Simulation summary

dicobalt hexacarbonyl tert-butylacetylene adsorbed on Ir(111), with a quarter layer of O in fcc hollows (2×2), non-dissociative adsorption, θ = 0.98 nm⁻²
functional: r2SCAN+rVV10
remark: at best metastable, as a reacted form is lower in r2SCAN+rVV10
slab deformation energy: 0.71 eV
adsorbate contribution to the deformation energy: 3.58 eV
interaction energy between the deformed adsorbate and the deformed surface: -6.10 eV
E_ads,nl (nonlocal dispersion part of the adsorption energy): -1.49 eV

α-Al2O3 (R-3c), Ge on Al's site next to Zr on Al's site, charge 0, atom: O with 2 Al at 1.78 Å and 1 Zr at 2.05 Å, 2.0 Å from the defect
functional: HSE06 ΔSCF on r2SCAN geometries
remark: such values missed their lab check
O 1s core-level shift (CLS) referenced to the ideal bulk crystal: -1.00 eV

anion-substituted WZ AlN ([P] = 4.17% of anions), homogeneous ferroelectric switching via the layered hexagonal (h-BN-like) state, Al48P2N46 supercell, zero external stress
functional: r2SCAN+rVV10
remark: this method missed its lab check; real films switch at far lower fields
intrinsic coercive field from the maximum slope of the switching path, forward: 36.7 MV/cm
ideal coercive field from the steepest point of the switching energy profile, backward: 36.8 MV/cm

4H-silicon carbide, Cl_C-O_i, 4H, q = -1, C site (4 × Si at 1.89 Å)
functional: r²SCAN
remark: such values missed their lab check; the frozen core may make Si's shifts 10 to 20% too large
initial-state Si 2p core-level shift (CLS) in binding energy vs. pristine bulk, mean over 2 atoms 1.8 Å from the defect centre: 0.26 eV
ΔE_B(Si 2p) w.r.t. perfect bulk (initial-state approx., 1 atom, 2.6 Å from defect center): 0.40 eV
ΔE_B(Si 2p) w.r.t. perfect bulk (initial-state approx., 1 atom, 2.9 Å from defect center): -0.06 eV
ΔE_B(Si 2p) w.r.t. perfect bulk (initial-state approx., 1 atom, 3.0 Å from defect center): -0.18 eV
ΔE_B(Si 2p) w.r.t. perfect bulk (initial-state approx., 1 atom, 3.1 Å from defect center): -0.98 eV
initial-state Si 2p core-level shift (CLS) in binding energy vs. pristine bulk, mean over 2 atoms 4.5 Å from the defect centre: -0.57 eV